Computed values

Q: What does HSE12s+SOC give for Sc<sub>6</sub>Bi<sub>2</sub>SbTe<sub>3</sub> (C2/m) (-3% biaxial strain in the (001) plane)?
A: The density of states within about 0.4 eV of the Fermi level is 0.442 states/eV per atom.

Task: estimate the LDA result for W<sub>2</sub>Pt<sub>2</sub>AlCu (P2<sub>1</sub>/m).
Answer: density of states within about 0.4 eV of the Fermi level 0.542 states/eV per atom

Q: What does LDA give for NTe (Cmcm) (started as P21/c)?
A: The density of states within about 0.4 eV of the Fermi level is 0.241 states/eV per atom and the energy relative to the Cmcm structure is -1.52 meV/atom.

Task: estimate the rMS-RPBEl result for Ag8Al3Ga3 (Pm) (Pm order with 58% unlike pairs).
Answer: density of states within about 0.4 eV of the Fermi level 0.285 states/eV per atom

Q: What does mTASK give for TaSTe (F-43m)?
A: The density of states within about 0.4 eV of the Fermi level is 0.707 states/eV per atom.

Task: estimate the r2SCAN+SOC result for ScRhSn (Pnma).
Answer: density of states within about 0.4 eV of the Fermi level 0.464 states/eV per atom

Task: estimate the r2SCAN result for ZrNbAg<sub>12</sub>Sb<sub>2</sub> (I4/mmm) (on the lattice of ZrNbPd12Sb2).
Answer: density of states within about 0.4 eV of the Fermi level 0.567 states/eV per atom, shear modulus (Hill average) 36.55 GPa, Young's modulus (Hill average) 103.9 GPa, elastic constant C11 233.4 GPa, elastic constant C12 216.2 GPa and elastic constant C13 202.9 GPa

Q: What does PBEsol give for Lu<sub>2</sub>IrCrO<sub>8</sub> (Cmmm)?
A: The density of states within about 0.4 eV of the Fermi level is 0.457 states/eV per atom, the spin polarisation near the Fermi level is 21.46 % and the largest spin moment on one atom is 1.312 μB.

Task: estimate the PBEsol result for CrHgO<sub>2</sub> (R-3m) (spins 90° spiral).
Answer: density of states within about 0.4 eV of the Fermi level 0.728 states/eV per atom, largest spin moment on one atom 2.169 μB and energy relative to the parallel start 105.4 meV per Cr atom

Q: What does LDA give for ZrSn<sub>3</sub>S<sub>5</sub>Te<sub>3</sub> (P3m1)?
A: The density of states within about 0.4 eV of the Fermi level is 0.268 states/eV per atom.

Q: What does r2SCAN+rVV10 give for MoSn<sub>4</sub>S<sub>10</sub> (P-3m1)?
A: The density of states within about 0.4 eV of the Fermi level is 0.176 states/eV per atom.

Q: What does LDA give for CuAlSe<sub>2</sub> (Pmn2<sub>1</sub>)?
A: The density of states within about 0.4 eV of the Fermi level is 0.048 states/eV per atom.

Task: estimate the vdW-DF-cx result for Ti3C2Si (P63/mmc) (+1.5% shear strain between [11-20] and [0001]).
Answer: density of states within about 0.4 eV of the Fermi level 0.312 states/eV per atom

Task: estimate the PBEsol result for MoSi<sub>2</sub>C<sub>3</sub> (Cmc2<sub>1</sub>).
Answer: density of states within about 0.4 eV of the Fermi level 0.406 states/eV per atom

Task: estimate the GAM result for Ca<sub>2</sub>GaTe<sub>4</sub> (P2<sub>1</sub>/m) (on the lattice of Ba2GaTe4).
Answer: density of states within about 0.4 eV of the Fermi level 0.115 states/eV per atom

Q: What does GAM give for Sn<sub>3</sub>Si<sub>3</sub>C<sub>8</sub> (R3m)?
A: The density of states within about 0.4 eV of the Fermi level is 0.034 states/eV per atom.

Q: What does r2SCAN give for La4Zr3TiBi2Sb2 (C2)?
A: The density of states within about 0.4 eV of the Fermi level is 0.854 states/eV per atom.

Q: What does r2SCAN give for TaW<sub>3</sub>S<sub>5</sub>Te<sub>3</sub> (P3m1) (-1.5% biaxial strain in the (0001) plane)?
A: The density of states within about 0.4 eV of the Fermi level is 0.214 states/eV per atom.

Q: What does PBEsol give for Os<sub>2</sub>PO<sub>5</sub> (I4<sub>1</sub>/amd) (-1% uniaxial strain along [001])?
A: The density of states within about 0.4 eV of the Fermi level is 0.115 states/eV per atom and the uniaxial stress, positive in tension is -1.334 GPa.

Q: What does r2SCAN give for W<sub>2</sub>Ru<sub>4</sub>IrPt (P1)?
A: The density of states within about 0.4 eV of the Fermi level is 0.505 states/eV per atom and the energy relative to the Amm2 order is -2.582 meV/atom.

Task: estimate the r2SCAN-L result for Co7Al2 (P-3m1) (no spin).
Answer: density of states within about 0.4 eV of the Fermi level 2.168 states/eV per atom

Q: What does LDA give for NbMo<sub>3</sub>Se<sub>7</sub>Te (P3m1)?
A: The density of states within about 0.4 eV of the Fermi level is 0.267 states/eV per atom.

Q: What does PBEsol give for Sr<sub>3</sub>Ca<sub>3</sub>Zn<sub>2</sub> (P2/m)?
A: The density of states within about 0.4 eV of the Fermi level is 0.979 states/eV per atom and the energy relative to the Pmma order is -0.369 meV/atom.

Q: What does optB88-vdW give for MnPd3Ag4 (Immm) (no spin)?
A: The density of states within about 0.4 eV of the Fermi level is 1.201 states/eV per atom.

Q: What does LAK give for Pt3Rh2CuAl6 (Cmmm)?
A: The density of states within about 0.4 eV of the Fermi level is 0.281 states/eV per atom.

Task: estimate the LDA result for ScFe6Ge4 (R-3m) (spins 120° order).
Answer: density of states within about 0.4 eV of the Fermi level 1.451 states/eV per atom, largest spin moment on one atom 1.094 μB and energy relative to the parallel start 126.9 meV per Fe atom

Task: estimate the TM result for TaTi<sub>3</sub>Si<sub>4</sub>C<sub>8</sub> (R3m) (at 8 GPa).
Answer: density of states within about 0.4 eV of the Fermi level 0.172 states/eV per atom

Q: What does rMS-RPBEl give for In<sub>4</sub>GaAlN<sub>3</sub>As<sub>3</sub> (Cm)?
A: The density of states within about 0.4 eV of the Fermi level is 0.158 states/eV per atom.

Task: estimate the r2SCAN+rVV10 result for Ti<sub>4</sub>MoWSe<sub>2</sub>Te<sub>10</sub> (Cm) (-3% uniaxial strain along [010], other dimensions held).
Answer: density of states within about 0.4 eV of the Fermi level 0.684 states/eV per atom, energy relative to the unstrained cell 7.206 meV/atom and uniaxial stress, positive in tension -3.071 GPa

Q: What does BEEF-vdW give for Cu<sub>2</sub>SnSeTe<sub>2</sub> (Cmc2<sub>1</sub>) (on the lattice of Cu2GeSeTe2)?
A: The density of states within about 0.4 eV of the Fermi level is 0.242 states/eV per atom.

Task: estimate the r2SCAN result for VNiSi (Pnma) (-3% biaxial strain in the (010) plane, other dimensions held).
Answer: density of states within about 0.4 eV of the Fermi level 0.705 states/eV per atom and mean in-plane stress, positive in tension -16.07 GPa

Task: estimate the SG4 result for Ta<sub>2</sub>PdPtGe<sub>2</sub> (Pmc2<sub>1</sub>).
Answer: density of states within about 0.4 eV of the Fermi level 0.541 states/eV per atom